The reaction Ru(CO)3(dmbd·H)* + H2 → RuH(CO)3* + dmbd·H2 on amorphous Ta2O5 with 4.7 OH per nm², carrying the product of O-H* + Ru(dmbd)(CO)3 → O-Ru(CO)3(dmbd·H)* (1.27 nm² supercell) was studied in ωB97M-V//r2SCAN+rVV10 (remark: not checked against measurements; a higher saddle may lie on the way; one patch of a glass that a learned potential made; the precursor's own reaction is doubtful; the slab has a lower form), where its activation energy from the adsorbed state equals 0.76 eV and its transition-state level, with the zero of energy at the separated reactants equals 0.63 eV.

Bromine in an interstitial position in iridium (space group Fm-3m, No. 225) (in equilibrium with HBr and H2 at 1 bar each, compound phases excluded) was studied in r2SCAN+rVV10 on rescaled r2SCAN geometries (remark: not checked against measurements; the small cell strains the interstitial, raising its energy), where its log₁₀ solubility of Br (Br/host atomic ratio) at 100 °C equals -162.3, its log₁₀ solubility of Br (Br/host atomic ratio) at 400 °C equals -92.5 and its log₁₀ solubility of Br (Br/host atomic ratio) at 800 °C equals -60.1.

Al0.67Sc0.33N in the flat-layer P6_3/mmc-type hexagonal structure (planarity imposed), cation sites 18.8% occupied by Ti and 6.25% vacant for charge neutrality (σ = 0, single SQS configuration, Al20Sc16Ti9N48) was studied in HSE06 on r2SCAN+rVV10 geometries (remark: not checked against measurements), where its VBO vs. wurtzite phase, anion-site alignment equals 0.16 eV and its ΔCBM vs. wurtzite, anion alignment equals -0.05 eV.

Within r²SCAN, heavily arsenic-doped 3C-SiC (F-43m) with 0.926% carbon-site substitution (4.5×10²⁰ cm⁻³) (periodic neutral impurities, r2SCAN lattice of the undoped host, spin-orbit coupling neglected) (remark: not checked against measurements) is found to have a rigid-band EF − E_CBM of the pure host at equal electron concentration of 0.305 eV and an electronic density of states at EF from the undoped band structure, rigidly filled with the same number of conduction electrons of 2.3e+21 per eV per cm³.

Within ωB97X-D3(BJ), the first-order saddle point along the gas-phase abstraction path from ZrCl4 + SiH3 to ZrCl3 + SiH3Cl (along the doublet reaction coordinate) is found to have an absolute value of the imaginary frequency of 122 cm⁻¹, a Zr–Si distance for the extra bond between the two reactants of 2.81 Å, a Zr–Si Mayer BO (additional inter-reactant bond) of 0.53, a net charge of the first reactant fragment from Hirshfeld population analysis of -0.12 e and a summed atomic spin populations Σρ_spin of the reactant 1 fragment of 0.63.

the gas-phase dissociative ionization e⁻ + SnMe(NMe2) → SnMe + NMe2⁺ + 2 e⁻ was studied in B2GP-PLYP-D3(BJ)//ωB97X-D3(BJ) (remark: not checked against measurements; a ground state's spin is unsure; the ion is taken intact, though it has a lower isomer), where its thermochemical threshold at 0 K equals 11.60 eV.

Within HSE06, C_i migration in baddeleyite-type hafnium oxide (path: the lowest for long-range travel along one line, charge +4) (remark: a rival form or path lies close; not checked against measurements) is found to have a lowest eigenvalue of the saddle-point elastic dipole tensor relative to the orientation-averaged ground state (positive for lattice expansion) of -16.6 eV, a middle eigenvalue of ΔP = P_saddle − ⟨P_ground state⟩, with ⟨ ⟩ the average over orientations (positive for lattice expansion) of -6.4 eV and a largest principal value of the saddle-point elastic dipole tensor relative to the orientationally averaged ground-state dipole tensor (positive for lattice expansion) of 13.0 eV.

A C atom (bonded to 2 H, C and Al; C-C 1.54 Å, C-Al 2.00 Å) of intact adsorbed AlEt3 on clean (0001) face of Al2O3 in the alpha phase (θ = 0.73 nm⁻²) was studied in HSE06 ΔSCF on r2SCAN+rVV10 geometries (remark: its lab check passed, but had no case like this; at best metastable, as a reacted form is lower), where its C 1s XPS binding energy referred to the vacuum level of the surface before adsorption and calibrated to a single measured peak equals 288.25 eV.

tantalum disilicide (space group P6222, No. 180) (no deviation from stoichiometry) was studied in PBEsol + transition-state theory with r2SCAN vibrations (remark: the same calculation in r2SCAN missed its lab check on diffusion in compounds; a lower path may exist), where its activation energy for net-transport (non-tracer) diffusion of Ta in the basal plane at 300 °C equals 6.21 eV, its log10 of the mass-transport (not tracer) diffusion coefficient of Ta in cm²/s at 100 °C in the basal plane equals -84.2, its log10 of the mass-transport (not tracer) diffusion coefficient of Ta in cm²/s at 300 °C in the basal plane equals -54.9 and its log10 of the mass-transport (not tracer) diffusion coefficient of Ta in cm²/s at 400 °C in the basal plane equals -46.8.

Within PBE0-D3(BJ)//ωB97X-D3(BJ), the gas-phase dissociative ionization e⁻ + AcOEt → CH3C(O)OCH2⁺ + CH3 + 2 e⁻ (parent molecule: ethyl acetate) is found to have a thermochemical threshold at 0 K of 11.04 eV.

WF6(ads) on freestanding ML-WS2 (molecularly adsorbed at 0.72 per nm²) was studied in r2SCAN+rVV10 in VASP (remark: not checked against measurements), where its adsorption energy E_ads (negative = exothermic) equals -0.29 eV.

Within HSE06, threefold-coordinated Si atom bonded to two Si and one O, close to the SiO2/Si(001) interface (depth in Si = 1.3 Å, relative to interface 1) (remark: one site in one model; one charge is only metastable; this method failed its lab check) is found to have a 0/-1 CTL with respect to the VBM of Si of 1.22 eV, an Ec − E(0/-1), Si of -0.10 eV, a (0/-1) charge transition level above the a-SiO2 VBM of 4.82 eV and an energy from the 0/-1 transition level up to the amorphous SiO2 CBM of 2.65 eV.